DFT results

We ran ωB97X-D3(BJ) on gaseous Cu(OH)(iPr-amd)⁻ (singlet, rearranged, anion of: (N,N'-diisopropylacetamidinato)(hydroxo)copper) and found that its Hirshfeld atomic charge of Cu is 0.24 e.

We ran ωB97X-D3(BJ) on gaseous CuF(hfac)⁺ (triplet, cation of: fluoro(hexafluoroacetylacetonato)copper) (remark: a ground state's spin is unsure) and found that its Hirshfeld atomic charge of Cu is 0.82 e, its net Hirshfeld charge on the single-atom fluorine ligand of the central copper is -0.33 e, its Hirshfeld partial charge on the hexafluoroacetylacetonate ligand is 0.51 e, its Hirshfeld spin population ρ_spin(Cu) is 0.75, its Hirshfeld spin on the terminal F bound directly to the central Cu is 0.19 and its Hirshfeld α−β spin population on the hexafluoroacetylacetonato ligand is 1.06.